crystal, space group, system, functional, remark, E_surf [J/m²]
rhombohedral C3S, -, (0001) face, DFT-r2SCAN, may be polar, 1.3
Ta29AsN50, "Amm2, orthorhombic", (111) face, DFT-r2SCAN, may be polar, 1.7
Cu2V4O11, "C2/m, monoclinic", (111) face, r²SCAN+U+rVV10, perhaps lowered by a distortion, 0.6
Os4ZnAl6Si, P2, (110) surface, DFT-r2SCAN, may be polar, 2.2
Ni3Ga2GeSi3, "Pmmn, orthorhombic", "(021) face, nonmagnetic calculation", DFT-r2SCAN, -, 1.4
Bi12AuTa3O28, "P1, triclinic", (001) face, DFT-r2SCAN, -, 0.6
Tl4Sr5O7, "P21/m, monoclinic", (001) face, DFT-r2SCAN, -, 0.1
Ni3CoTe8, "C2/m, monoclinic", "(20-1) face, nonmagnetic calculation", DFT-r2SCAN, -, 0.1
La2MgMnO6, P21/c, (100) surface, r²SCAN+U, -, 1.5
Rb2AgSbO4, "P4/mmm, tetragonal", (210) face, DFT-r2SCAN, -, 0.6
HfTiGa4, I-4m2, (118) surface, DFT-r2SCAN, -, 1.4
Hg5In2S8, "I-4m2, tetragonal", (001) face, r²SCAN+rVV10, -, 0.4
MoTe15O48, "R-3, rhombohedral", (2-1-13) face, DFT-r2SCAN, -, 1.2
PbGe51, "P1, triclinic", (010) face, DFT-r2SCAN, may be polar, 1.0
MnFeCo2, P4/mmm, (310) surface, DFT-r2SCAN, -, 2.7
Sr4Zn3Si3O13, "P-43n, cubic", (211) face, DFT-r2SCAN, -, 0.8
BeIn2O4, "Pnma, orthorhombic", (210) face, DFT-r2SCAN, -, 1.4
Li2HgZnGa2S6, "C2, monoclinic", (021) face, DFT-r2SCAN, -, 0.5
Re3B4, P63/mmc, (20-21) surface, DFT-r2SCAN, -, 2.7
Ti3TaIr2O, "Fd-3m, cubic", (331) face, DFT-r2SCAN, -, 2.5
Hf6MnOs5, "Immm, orthorhombic", "(100) face, nonmagnetic calculation", DFT-r2SCAN, -, 2.9
ordered CdTe0.5Se0.5, "P-4m2, tetragonal", (110) face, r²SCAN+rVV10, -, 0.5
thallous tungstate, "P-3m1, trigonal", (0001) face, r²SCAN+rVV10, may be polar, 0.5
Cs13NaMgGe16, "P21/c, monoclinic", (010) face, DFT-r2SCAN, perhaps lowered by a distortion, 0.2
Ta3Ru4Cu2, "I4/mmm, tetragonal", (001) face, DFT-r2SCAN, -, 1.9
LiAgBeSiS4, "I-4, tetragonal", (100) face, DFT-r2SCAN, -, 0.6
Co3RhSn4, "P-62m, hexagonal", (20-21) face, DFT-r2SCAN, -, 1.3
Lu2Mg2NiCuBi4, "R3m, rhombohedral", "(01-15) face, nonmagnetic calculation", r²SCAN+rVV10, -, 0.9
LiSn4Se8, "C2/m, monoclinic", (22-3) face, DFT-r2SCAN, -, 0.2
Ca3ZnC, "Pm-3m, cubic", (221) face, DFT-r2SCAN, -, 0.6
rhombohedral quicksilver, -, (10-10) face, r²SCAN+rVV10, -, 0.5
Cs2(N3)I, "I4/mmm, tetragonal", (112) face, r²SCAN+rVV10, -, 0.2